First-principles data

chromium diphosphide [P-6m2]
functional: PBEsol
Voigt–Reuss–Hill shear modulus: 80.73 GPa
aggregate Young's modulus Y (VRH): 205.1 GPa
elastic stiffness coefficient c11: 189.5 GPa
elastic stiffness coefficient c12: 90.31 GPa
elastic stiffness coefficient c13: 99.41 GPa
elastic stiffness coefficient c33: 496.0 GPa

InSbSe2 [P4/mmm]
functional: PBEsol
Voigt–Reuss–Hill shear modulus: 18.36 GPa
aggregate Young's modulus Y (VRH): 50.10 GPa
elastic stiffness coefficient c11: 81.49 GPa
elastic stiffness coefficient c12: 63.66 GPa
elastic stiffness coefficient c13: 33.60 GPa
elastic stiffness coefficient c33: 129.0 GPa

PbSi3CGe3 [R3m]
functional: MACE-MPA-0 (machine-learned potential)
Voigt–Reuss–Hill shear modulus: 30.57 GPa
aggregate Young's modulus Y (VRH): 80.07 GPa
elastic stiffness coefficient c11: 115.1 GPa
elastic stiffness coefficient c12: 48.87 GPa
elastic stiffness coefficient c13: 42.96 GPa
elastic stiffness coefficient c33: 131.5 GPa

GaAlO3 [Cm]
functional: PBEsol
remark: doubtful: it relaxed to a cell whose proportions differ from the given one's by over 8%
Voigt–Reuss–Hill shear modulus: 54.74 GPa
aggregate Young's modulus Y (VRH): 145.3 GPa
maximum zone-centre vibrational frequency of the computational cell: 838.0 cm⁻¹
Poisson's ratio (Hill): 0.327
longitudinal acoustic velocity (polycrystalline average): 7.667 km/s
transverse acoustic velocity v_T in polycrystalline form: 3.886 km/s

Hg3S2Se [Cmc21]
functional: PBEsol
Voigt–Reuss–Hill shear modulus: 14.94 GPa
aggregate Young's modulus Y (VRH): 41.20 GPa
Poisson's ratio (Hill): 0.379
longitudinal acoustic velocity (polycrystalline average): 3.137 km/s
transverse acoustic velocity v_T in polycrystalline form: 1.385 km/s
θ_D from the mean sound velocity: 156.2 K

ordered Ba0.5Sr0.5Mg [P4/mmm]
functional: PET-OMAD-S (machine-learned potential)
Voigt–Reuss–Hill shear modulus: 10.44 GPa
aggregate Young's modulus Y (VRH): 26.25 GPa
maximum zone-centre vibrational frequency of the computational cell: 167.0 cm⁻¹
alloy formation enthalpy from the Pmma parent compounds BaMg and SrMg: 6.576 meV per atom
Poisson's ratio (Hill): 0.257
longitudinal acoustic velocity (polycrystalline average): 3.229 km/s

Ti3RuCd2 [P4/mmm]
functional: PET-OMat-S (machine-learned potential)
Voigt–Reuss–Hill shear modulus: 44.04 GPa
aggregate Young's modulus Y (VRH): 116.8 GPa
elastic stiffness coefficient c11: 200.7 GPa
elastic stiffness coefficient c12: 67.11 GPa
elastic stiffness coefficient c13: 96.27 GPa
elastic stiffness coefficient c33: 113.6 GPa

Hf4CuC2S [P-6m2]
functional: MACE-MPA-0 (machine-learned potential)
remark: doubtful: the cell is unstable against strain in DFT
Voigt–Reuss–Hill shear modulus: 43.55 GPa
aggregate Young's modulus Y (VRH): 117.3 GPa
elastic stiffness coefficient c11: 273.3 GPa
elastic stiffness coefficient c12: 96.69 GPa
elastic stiffness coefficient c13: 75.31 GPa
elastic stiffness coefficient c33: 155.2 GPa